According to r2SCAN molecular dynamics, a recoiling O atom in SiO2 (α-quartz structure, bonded to 2 Si, 180-atom cell at 0 K, kicked along [0.1 0.09 -0.19 1], 54° from pointing at a bonded neighbour, on a line that passes 1.3 Å from the Si atom 1.0 Å ahead) (remark: not checked against measurements) has an E_stored (relaxed defects, E_PKA = 15.7 eV) of 7.83 eV and an E_stored (relaxed defects, E_PKA = 17.2 eV) of 7.85 eV.

According to r2SCAN+rVV10 with HSE06 band edges, substitutional B on the Mo site in 2H-MoSe₂ (remark: a lower state may be missing; such peaks were too low in GaN; this method missed its lab check on levels) has a vertical emission energy for radiative electron capture by the 0 state of 0.74 eV.